When ZrV5Mo6 (space group Immm) is calculated with DFT-r2SCAN, the per-atom electron population of the occupied Zr(4d) states is 3.3, the occupied Zr 4d band centre relative to EF is -2.01 eV, the per-atom electron population of the occupied V(3d) states is 3.8, the occupied V 3d band centre relative to EF is -1.55 eV, the per-atom electron population of the occupied Mo(4d) states is 5.4 and the occupied Mo 4d band centre relative to EF is -2.02 eV. We ran r2SCAN+U on MgV3O(PO4)3 (space group P21) and found that its per-atom electron population of the occupied V(3d) states is 3.1, its DOS-weighted average of E − E_VBM over occupied V 3d states is -2.51 eV, its per-atom electron population of the occupied P(3p) states is 1.0, its DOS-weighted average of E − E_VBM over occupied P 3p states is -7.29 eV, its per-atom electron population of the occupied O(2p) states is 5.1 and its DOS-weighted average of E − E_VBM over occupied O 2p states is -5.00 eV. When BiGaMg (space group F-43m) is calculated with r2SCAN+rVV10, the DOS-weighted average of E − E_VBM over occupied Bi 6p states is -2.36 eV. We ran r2SCAN+rVV10 on Li₃Sc₂Te₆Y (space group C2/m) and found that its per-atom electron population of the occupied Y(4d) states is 1.9, its per-atom electron population of the occupied Sc(3d) states is 1.6, its DOS-weighted average of E − E_VBM over occupied Sc 3d states is -2.25 eV, its per-atom electron population of the occupied Te(5s) states is 1.8, its DOS-weighted average of E − E_VBM over occupied Te 5s states is -10.67 eV and its per-atom electron population of the occupied Te(5p) states is 4.8.